First-principles data

| Compound | System | Theory | Remark | Result |
|---|---|---|---|---|
| the aqueous equilibrium [Ru(C3H4N2)(H2O)5]²⁺ + C3H4N2 ⇌ [Ru(C3H4N2)2(H2O)4]²⁺ + H2O | ligand, in any protonation state: imidazole | LC-ωPBE-D3(BJ)/SMD//B3LYP-D4 with no outer waters | the same calculation in ωB97M-V/SMD missed its lab check; the method's mean absolute error on like measurements is 10.4 log units | log10 of the association constant at 25 °C 9.8 |
| aqueous-phase ligand exchange [Co(H2PO4)2(H2O)4] + H2PO4⁻ ⇌ [Co(H2PO4)3(H2O)3]⁻ + H2O | ligand, in any protonation state: phosphate | r2SCAN-D4/SMD//B3LYP-D4 with 12 explicit outer waters | the same calculation in ωB97M-V/SMD missed its lab check; the method's mean absolute error on like measurements is 2.9 log units | log10 of the association constant at 25 °C -2.4 |
| the aqueous equilibrium [Ge(H2O)4]²⁺ + C6H5O7³⁻ ⇌ [Ge(C6H5O7)]⁻ + 4 H2O | ligand, in any protonation state: citrate | ωB97M-V/C-PCM//B3LYP-D4 with no outer waters | the same calculation in ωB97M-V/SMD missed its lab check | log10 of the association constant at 25 °C 60.3 |
| reaction of [Ce(H2O)8]³⁺ with NO2⁻ in water to give [Ce(NO2)(H2O)7]²⁺ and H2O | ligand, in any protonation state: nitrite | ωB97M-V/SMD//B3LYP-D4 with 12 explicit outer waters | this method missed its lab check; the method's mean absolute error on like measurements is 2.5 log units | log10 of the association constant at 25 °C 4.4; standard molar Gibbs energy of reaction at 25 °C -25.3 kJ mol⁻¹ |